First-principles data

## Cd2Zn3S4Se (space group Imm2)
rMS-RPBEl results
directionally averaged hole effective mass (harmonic mean): 0.406 m_0

## Au2ZnSiS2Te2 (space group C2, no. 5)
PBEsol+D3(BJ) results
directionally averaged hole effective mass (harmonic mean): 0.609 m_0

## Ga4AlAs5 (space group R3m, no. 160)
r2SCAN+rVV10 results
directionally averaged hole effective mass (harmonic mean): 0.142 m_0

## Na5LiCl3Br3 (space group P1, no. 1)
PBEsol results
remark: doubtful
directionally averaged hole effective mass (harmonic mean): 2.341 m_0

## Fr2Rb6TeSe3 (space group Fmm2, no. 42)
HSE06 results
directionally averaged hole effective mass (harmonic mean): 1.860 m_0
energy relative to the composition-weighted average of FrRb3Te2 and FrRb3Se2 in their P-4m2 forms: 5.254 meV per atom

## Li2Al2SeTe3 (space group C2)
r2SCAN results
directionally averaged hole effective mass (harmonic mean): 0.523 m_0
highest Γ-point phonon frequency of the simulation cell: 356.7 1/cm

## MgZn5Se6 (space group Cm, no. 8)
r2SCAN results
directionally averaged hole effective mass (harmonic mean): 0.338 m_0
highest Γ-point phonon frequency of the simulation cell: 311.1 1/cm
energy relative to the composition-weighted average of MgSe and ZnSe in their R3m forms: 8.549 meV per atom

## Sr2Ga2Al2Te5S3 (space group P1, no. 1)
r2SCAN results
remark: doubtful
directionally averaged hole effective mass (harmonic mean): 0.843 m_0

## Fr3ScF6 (space group I4/m)
PBEsol results
remark: doubtful: two programs disagree under PBEsol
directionally averaged hole effective mass (harmonic mean): 3.212 m_0

## KLiNb2O6 (space group R3, no. 146)
MS2 results
directionally averaged hole effective mass (harmonic mean): 1.771 m_0

## BeZn3S3Te (space group P3m1)
r2SCAN results
directionally averaged hole effective mass (harmonic mean): 0.319 m_0

## Tl3InH4S4 (space group P1)
HSE06+D3(BJ) results
directionally averaged hole effective mass (harmonic mean): 1.578 m_0
highest Γ-point phonon frequency of the simulation cell: 4310 1/cm

## Rb2AsCl5 (space group I4mm, no. 107)
r2SCAN+D4 results
remark: doubtful
directionally averaged hole effective mass (harmonic mean): 2.159 m_0

## KNaSb2O4 (space group C2, no. 5)
PBEsol+D3(BJ) results
remark: doubtful
directionally averaged hole effective mass (harmonic mean): 1.443 m_0

## InBiS3 (space group Pnma, no. 62)
r2SCAN+D3(BJ)-ATM results
remark: doubtful
directionally averaged hole effective mass (harmonic mean): 0.853 m_0

## Ga6PAs5 (space group C222, no. 21)
PBEsol results
directionally averaged hole effective mass (harmonic mean): 0.094 m_0
GH: 44.75 GPa
E_VRH: 111.1 GPa
Poisson's ratio νH in the Hill approximation: 0.242
Vickers hardness HV from an empirical formula: 6.757 GPa

## Cd2SnO4 (space group C2/m)
r2SCAN+D3(BJ)-ATM results
directionally averaged hole effective mass (harmonic mean): 1.609 m_0
relative energy vs. the Pbam polymorph: 90.99 meV per atom

## Pb7S3Se4 (space group R3m)
optPBE-vdW results
remark: doubtful
directionally averaged hole effective mass (harmonic mean): 0.116 m_0

## lithium rubidium sulfate (space group F-43m, no. 216)
r2SCAN results
remark: doubtful
directionally averaged hole effective mass (harmonic mean): 2.640 m_0

## CsKLi2Te2 (space group P-3m1, no. 164)
LDA results
directionally averaged hole effective mass (harmonic mean): 0.618 m_0

## NaAcSbH (space group P-6m2, no. 187)
r2SCAN results
directionally averaged hole effective mass (harmonic mean): 0.750 m_0

## SrInAlTe4 (space group P4/nbm, no. 125)
PBEsol results
directionally averaged hole effective mass (harmonic mean): 0.545 m_0
GH: 14.79 GPa
E_VRH: 37.12 GPa
elastic modulus C11: 39.61 GPa
elastic modulus C12: 17.23 GPa
elastic modulus C13: 13.51 GPa

## HgTl2PbCl4 (space group C2/m, no. 12)
LDA results
directionally averaged hole effective mass (harmonic mean): 0.405 m_0

## Sr2CaSSe2 (space group C2/c)
r2SCAN results
directionally averaged hole effective mass (harmonic mean): 0.541 m_0
highest Γ-point phonon frequency of the simulation cell: 230.2 1/cm
energy relative to the composition-weighted average of Sr3SSe2 and Ca3SSe2 in their Immm forms: 14.23 meV per atom

## RbNa2As (space group Fm-3m, no. 225)
PBEsol results
directionally averaged hole effective mass (harmonic mean): 0.159 m_0
GH: 10.92 GPa
E_VRH: 28.03 GPa
elastic modulus C11: 39.10 GPa
elastic modulus C12: 12.77 GPa

## Ag2CdSiSe2Te2 (space group C2)
LDA results
remark: doubtful: the gap is so narrow that the bands may be inverted
directionally averaged hole effective mass (harmonic mean): 0.264 m_0

## Fr4CuBr3 (space group Cmmm)
PBEsol results
directionally averaged hole effective mass (harmonic mean): 1.407 m_0
GH: 4.88 GPa
E_VRH: 12.71 GPa
Poisson's ratio νH in the Hill approximation: 0.302
aggregate compressional wave velocity VP: 1.843 km s⁻¹

## Rb2PoBr6 (space group I4/m, no. 87)
LDA results
directionally averaged hole effective mass (harmonic mean): 0.972 m_0

## CdMgZnTe3 (space group Cc)
PBEsol results
directionally averaged hole effective mass (harmonic mean): 0.242 m_0
GH: 15.55 GPa
E_VRH: 41.52 GPa
highest Γ-point phonon frequency of the simulation cell: 255.9 1/cm
energy relative to the composition-weighted average of CdZn2Te3 and CdMg2Te3 in their Cc forms: 5.177 meV per atom
Poisson's ratio νH in the Hill approximation: 0.335

## MgCdHgSe3 (space group Cm, no. 8)
PBEsol+D3(BJ) results
directionally averaged hole effective mass (harmonic mean): 0.171 m_0

## Ba2GaSbO6 (space group Fm-3m, no. 225)
HSE06 results
remark: doubtful
directionally averaged hole effective mass (harmonic mean): 1.009 m_0

## CsIn3Br4 (space group Cmmm, no. 65)
r2SCAN results
remark: doubtful
directionally averaged hole effective mass (harmonic mean): 0.369 m_0